[r2SCAN+rVV10] Sn2Ge2SSe3 (space group #6), neutral missing Ge atom (site 2 of 4), 32-atom supercell, referenced to the pure elements: defect formation enthalpy ΔH_f = 1.39 eV
[GGA-PBE] hafnium aluminum nitride Hf4AlN3 (space group #194), neutral missing N atom (site 1 of 2), 48-atom supercell, referenced to the pure elements: defect formation enthalpy ΔH_f = 3.75 eV